First-principles data

entrance-channel complex of the gas-phase TaH2Br3 + BH3 → TaH3Br2 + BH2Br exchange reaction, singlet | ωB97X-D3(BJ) | distance between the Ta and Br atoms whose bond is broken in the reaction 2.46 Å | Mayer bond order (MBO) of the Ta–Br bond cleaved during the reaction 1.18 | distance between the B and H atoms whose bond is broken in the reaction 1.26 Å | Mayer bond order (MBO) of the B–H bond cleaved during the reaction 0.63 | r(Ta–H) for the bond made in the reaction 2.00 Å | Mayer bond order of the Ta–H bond formed in the reaction 0.32
the reactant complex of the gas-phase ligand exchange TaHBr4 + AlH3 → TaH2Br3 + AlH2Br, singlet | ωB97X-D3(BJ) | distance between the Ta and Br atoms whose bond is broken in the reaction 2.45 Å | Mayer bond order (MBO) of the Ta–Br bond cleaved during the reaction 1.22 | distance between the Al and H atoms whose bond is broken in the reaction 1.72 Å | Mayer bond order (MBO) of the Al–H bond cleaved during the reaction 0.41 | r(Ta–H) for the bond made in the reaction 1.89 Å | Mayer bond order of the Ta–H bond formed in the reaction 0.49